| Formula | Symmetry | lab value | Theory | Remark | Formation energy per atom [eV atom⁻¹] |
|---|---|---|---|---|---|
| Co2Cu3Al5 | P4/mmm | - | DFT (PBE) | - | -0.35 |
| BeGeS3 | R3m | - | PBE+D3(BJ) | - | -0.55 |
| ordered In0.8Ga0.2As0.2Sb0.8 | R-3m | - | DFT (PBEsol) | - | 0.00 |
| CoPt | Pm-3m | CoPt (P4/mmm): formation enthalpy -26.8 kJ/mol (ordered) | r2SCAN+rVV10 | - | -0.04 |
| ordered Ti0.5Zr0.5SiO4 | I-4m2 | - | RPBE | doubtful: it includes the strain energy of another functional's geometry | -2.67 |
| ordered PbS0.375Se0.625 | Pmm2 | - | r2SCAN meta-GGA | - | -0.67 |
| BaAu4P2 | R-3m | - | RPBE+D3 | doubtful: it includes the strain energy of another functional's geometry | -0.25 |
| GeF2 | P2_12_12_1 | formation enthalpy -157.35 kcal/mol (298 K) | rev-vdW-DF2 | - | -2.18 |
| Au3Ag2In2Si3 | Pm | - | DFT (PBEsol) | - | 0.08 |
| Zr4Co4BiSb3 | P-43m | - | RPBE | - | -0.57 |
| La5ScO9 | P3m1 | - | DFT (PBE) | - | -3.39 |
| TaMoB2 | R-3m | - | vdW-DF-cx | doubtful: it includes the strain energy of another functional's geometry | -0.54 |
| TaSnS8 | P422 | - | MS2 | doubtful: it includes the strain energy of another functional's geometry | -0.31 |
| Bi2RuFeO6 | R3 | - | DFT (PBEsol) | - | -1.11 |
| Ti2IrCu | P4/mmm | - | MACE-MPA-0 (machine-learned potential) | - | -0.46 |
| ordered GeS0.25Te0.75 | Pm | - | DFT-LDA | doubtful: it includes the strain energy of another functional's geometry | -0.10 |
| ordered CuSnAs0.25P0.75 | P-43m | - | DFT (PBE) | - | 0.29 |
| AgO4I | I-42m | - | SCAN | doubtful: it includes the strain energy of another functional's geometry | -0.18 |
| BiGaO3 | R3c | - | DFT-LDA | - | -1.88 |
| PdCuIr4 | P4/mmm | - | DFT (PBEsol) | doubtful: it includes the strain energy of another functional's geometry | 0.86 |
| Ti2W2IrCu3 | I4mm | - | vdW-DF | - | -0.03 |
| Ta2CrSi6 | C222 | - | MACE-MPA-0 (machine-learned potential) | - | -0.40 |
| PbSnHfNbO6 | F-43m | - | SevenNet-0 (machine-learned potential) | - | -2.21 |
| Fe3PtPd2 | P4/mmm | - | PET-OMat-S (machine-learned potential) | - | -0.12 |